{"formula": "YCd2", "sg": "P6/mmm", "case": "+3% biaxial strain in the (11-20) plane", "xc": "PBE", "calculated band gap [eV]": 0.00}
{"formula": "VAsCl", "sg": "P3m1", "xc": "PBE+D3(BJ)", "density of states within about 0.2 eV of the Fermi level [states/eV per atom]": 0.708, "spin polarisation near the Fermi level [%]": -12.61, "largest spin moment on one atom [μB]": 0.482}
{"formula": "Ga5BAs6", "sg": "P3m1", "case": "-1.5% biaxial strain in the (10-10) plane", "xc": "GFN1-xTB (tight binding)", "volume [Å³ per atom]": 21.8}
{"formula": "Ba10InAl10Pb", "sg": "Pmm2", "xc": "r²SCAN", "volume [Å³ per atom]": 33.0}
{"formula": "TiMoSi2", "sg": "Pmm2", "xc": "PET-OMat-S (machine-learned potential)", "shear modulus (Hill average) [GPa]": 79.86, "Young's modulus (Hill average) [GPa]": 206.7, "Poisson's ratio (Hill average)": 0.294, "longitudinal speed of sound in a polycrystal [km/s]": 6.945, "transverse speed of sound in a polycrystal [km/s]": 3.749, "elastic Debye temperature [K]": 509.6}
{"formula": "LaGdO2S", "sg": "P3m1", "case": "-1.5% uniaxial strain along [11-20]", "xc": "PBE", "calculated band gap [eV]": 2.37}
{"formula": "TaW3S4Se4", "sg": "P3m1", "case": "-1% uniaxial strain along [1-100]", "xc": "PBE+D3(BJ)", "density of states within about 0.4 eV of the Fermi level [states/eV per atom]": 0.196, "energy relative to the unstrained cell [meV/atom]": 1.224, "uniaxial stress, positive in tension [GPa]": -2.072}
{"formula": "TaMoS2Se2", "sg": "P3m1", "case": "at 6 GPa", "xc": "r2SCAN+rVV10", "density of states at the Fermi level [states/eV per atom]": 0.493}
{"formula": "SnHfSi2O8", "sg": "Pmmm", "xc": "r2SCAN+rVV10", "calculated band gap [eV]": 2.62}
{"formula": "fluorite-type mercuric fluoride", "case": "at 2.5 GPa", "xc": "PBE0@PBE", "calculated band gap [eV]": 3.73}
{"formula": "NiCu5", "sg": "P4/mmm", "case": "+1% uniaxial strain along [100], other dimensions held", "xc": "PBE", "density of states within about 0.2 eV of the Fermi level [states/eV per atom]": 0.482, "energy relative to the unstrained cell [meV/atom]": 1.100, "uniaxial stress, positive in tension [GPa]": 2.237}
{"formula": "CoZnO2", "sg": "P3m1", "case": "P3m1 order with 50% unlike pairs", "xc": "rigid-ion Morse (force field)", "volume [Å³ per atom]": 11.8}
{"formula": "NbGe2Sb", "sg": "R3m", "case": "on the lattice of VGe2Sb", "xc": "PBEsol", "density of states within about 0.2 eV of the Fermi level [states/eV per atom]": 0.489, "mean Fermi velocity [10⁵ m/s]": 3.785}
{"formula": "PbZnSSe", "sg": "P3m1", "xc": "PBEsol", "mean electron mass [electron masses]": 0.63}
{"formula": "δ-AuSn", "sg": "P63/mmc", "case": "+3% shear strain between [0001] and [11-20]", "xc": "optB86b-vdW", "density of states within about 0.2 eV of the Fermi level [states/eV per atom]": 0.332, "mean Fermi velocity [10⁵ m/s]": 11.27, "energy relative to the unstrained cell [meV/atom]": 1.598, "shear stress [GPa]": 0.768}
{"formula": "rutile niobium dioxide", "sg": "P42/mnm", "case": "at 6 GPa", "xc": "LDA (VWN)", "calculated band gap [eV]": 0.00, "expt.": "NbO2 (I41/a) at ambient pressure: band gap = 0.88 eV"}